non-crystalline HfO$_{2}$ with 6.7 surface OH groups per square nanometer, reaction O-[C6H15Si]* + Hf(NMe2)4 → O-Hf(NMe2)3* + [C6H15Si]NMe2 (Hf(NMe2)4 = tetrakis(dimethylamido)hafnium) at a full inhibitor layer of butyl(dimethylamino)dimethylsilane (bound by SiMe2(nBu)(NMe2) + H* → SiC6H15* + C2H7N; 2.5 per nm²), less one molecule per cell,, lateral cell area: 1.19 nm² by rev-vdW-DF2//r2SCAN+rVV10 (remark: not checked against measurements; from a constrained structure, not a true saddle; one patch of a glass that a learned potential made) => ΔE‡ relative to the separated reactants 1.46 eV, activation energy from the adsorbed state 1.88 eV